{"formula": "triclinic Tl₂SrPuCl₈", "sg": "P1̄", "xc": "r²SCAN+U", "other spins edge below the valence band top [eV]": 0.01, "other spins edge above the conduction band bottom [eV]": 1.12}